First-principles data

| Compound | Symmetry | Theory | Ionization potential [eV] |
|---|---|---|---|
| cubic Zn27Se26 (110) surface | F-43m, #216 | r²SCAN | 5.92 |